## Sc3Fe7B2 (R-3m)
PBEsol+DMFT at 600 K with a fixed double counting results
smaller of the magnetic-ion shares of the valence and conduction band edge states in DMFT, taken as 0 when no gap exists or a wide band sets it: 0.00 %
mean long-time local moment on iron in dynamical mean-field theory: 1.02 Bohr magnetons

## TaAs (I41md)
r2SCAN+DMFT at 600 K with a fixed double counting results
smaller of the magnetic-ion shares of the valence and conduction band edge states in DMFT, taken as 0 when no gap exists or a wide band sets it: 0.00 %

## Ba2RhGe (R3m)
PBEsol+DMFT at 600 K with a fixed double counting results
smaller of the magnetic-ion shares of the valence and conduction band edge states in DMFT, taken as 0 when no gap exists or a wide band sets it: 0.00 %

## kagome FeGe, double counting: fixed, bands: pbesol, kelvin: 300
PBEsol+DMFT at 300 K with a fixed double counting results
smaller of the magnetic-ion shares of the valence and conduction band edge states in DMFT, taken as 0 when no gap exists or a wide band sets it: 0.00 %

## Ti6Ga2C (P4/mmm)
PBEsol+DMFT at 600 K with a fixed double counting results
smaller of the magnetic-ion shares of the valence and conduction band edge states in DMFT, taken as 0 when no gap exists or a wide band sets it: 0.00 %

## Ni5Pt2 (C2/m)
r2SCAN+DMFT at 600 K with a fixed double counting results
smaller of the magnetic-ion shares of the valence and conduction band edge states in DMFT, taken as 0 when no gap exists or a wide band sets it: 0.00 %

## Cu2Cr3SbS8 (R-3m)
PBEsol+DMFT at 600 K with a fixed double counting results
smaller of the magnetic-ion shares of the valence and conduction band edge states in DMFT, taken as 0 when no gap exists or a wide band sets it: 0.00 %

## MnCuAl2 (I4/mmm), double counting: fixed, bands: pbesol, kelvin: 600
PBEsol+DMFT at 600 K with a fixed double counting results
smaller of the magnetic-ion shares of the valence and conduction band edge states in DMFT, taken as 0 when no gap exists or a wide band sets it: 0.00 %
mean long-time local moment on manganese in dynamical mean-field theory: 2.14 Bohr magnetons